formula & symmetry & method & E(VB) − E(VB−1) in the spin channel of the valence-band maximum [eV] \\
\hline
sodium zinc vanadium chloride (NaZnVCl$_6$) & P$\bar{3}$1c & r2SCAN+U & 0.00 \\